Calculated properties

Calculations on a two-dimensional crystal of Sn2TiS3Se3 (uniaxial strain εxx = -1%, x ∥ shortest lattice vector) with PET-MAD-S 1.6+D3(BJ) (machine-learned potential) yield a strain energy per atom of 0.672 meV per atom and a uniaxial membrane stress (negative in compression) of -0.592 N/m.
With PET-OMat-S (machine-learned potential), we obtain for Ga7P3Sb4 in R3m (+1% uniaxial strain along [0001]) a V/N of 26 Å³ per atom.
With PBEsol, we obtain for In4Ag3 in Amm2 an E_f of 0.0 eV/atom.
Calculations on a sheet of WReO6 (+2.4% biaxial strain in its plane) with r2SCAN (remark: doubtful) yield a density of states within about 0.2 eV of the Fermi energy of 0.194 states/eV per atom.
Calculations on ZrTaV2N4 in R-3m with PBEsol yield an E_f of -1.3 eV/atom.
Calculations on ZnPd2Lu4Mg in R-3m (biaxially strained by +2.4% in the (0001) plane, cell otherwise fixed) with PBE yield a density of states within about 0.2 eV of the Fermi energy of 0.569 states/eV per atom, a strain energy per atom of 12.48 meV per atom and a mean biaxial stress (tension positive) of 3.669 GPa.
With GFN1-xTB (tight binding), we obtain for Zr3HfS8 in P-42m (at 1.5 gigapascals) a V/N of 20 Å³ per atom.
Calculations on L10 PtFe (-0.8% (001) biaxial strain) with SevenNet-0 (machine-learned potential) yield a softest optical mode frequency at q = 0 (negative if unstable) of 96.19 cm⁻¹.
Calculations on Ag2KPS4 in I-42m (+3% (100) biaxial strain) with PBE yield a harmonic average of the effective mass of holes over crystal directions of 0.680 mₑ.
With PBE, we obtain for Co4CrSi2 in Pnma a magnetization M of 0.0 Bohr magnetons per atom.
With PBEsol, we obtain for a two-dimensional crystal of NbSSe (-1% equibiaxial in-plane strain) (remark: doubtful) a work function of 5.6 eV.
With PBEsol+D3, we obtain for CaCdBr4 in C2/m a CBM effective mass of 0.33 mₑ.
Calculations on PbSrP in P-6m2 (at 4 gigapascals) with PBE yield a density of states within about 0.2 eV of the Fermi energy of 0.368 states/eV per atom and an average Fermi velocity of 6.274 10⁵ m/s.
Calculations on AlGa2P3 in Cc (uniaxial [001] strain of +0.75%) with PBEsol yield a calculated Eg of 1.5 eV.
With PBE, we obtain for CuAuCl2 in R3m (at 1.5 gigapascals) a lattice constant a of 3.653 Å, a cell parameter along the c axis of 22.13 Å, a D_calc of 6.456 g/cm3 and an average nearest-neighbour interatomic distance of 2.284 Å.
Calculations on wurtzite InAs in P6_3mc (-3% (0001) biaxial strain) with PBE yield a lattice constant a of 4.226 Å, a cell parameter along the c axis of 7.275 Å, a D_calc of 5.601 g/cm3, an average nearest-neighbour interatomic distance of 2.626 Å, a smallest first-neighbour distance of indium of 2.626 Å and a largest In–ligand distance in the first coordination shell of 2.667 Å. Experiment gives unstrained InAs (wurtzite, P63mc) a = 4.274 Å. Experiment gives unstrained InAs (zincblende, F-43m) a density of 5.667 g/cm³.